First-principles data

Formula	System	Functional	Remark	Result
a 2-atom Ru cluster on bare C54-TiSi2(001)	lowest form found, including any reaction with the surface	r²SCAN+rVV10	this method missed its lab check; it reacts with the surface, and a lower structure may well be missing; the thin slab distorts; the surface is metastable, as it has a lower form	energy per atom relative to the bulk metal -1.44 eV; binding energy per atom against free atoms (positive if bound) 8.11 eV
Cu6 cluster adsorbed on clean IrO₂(110)	lowest form found, unreacted with the surface	PBEsol	the same calculation in r2SCAN+rVV10 missed its lab check; the thin slab distorts	energy per atom relative to the bulk metal 0.43 eV; binding energy per atom against free atoms (positive if bound) 3.65 eV; energy to split into adsorbed clusters of 4 and 2 atoms 0.00 eV; energy to split into adsorbed clusters of 3 and 3 atoms 0.72 eV
a 5-atom Pd cluster on Al(111)	lowest form found, unreacted with the surface	RPBE	the same calculation in r2SCAN+rVV10 missed its lab check; a larger cell may hold a lower, longer shape; rests on an intact structure that is metastable against reacting with the surface; this method wrongly makes the bulk metal magnetic	energy per atom relative to the bulk metal -0.70 eV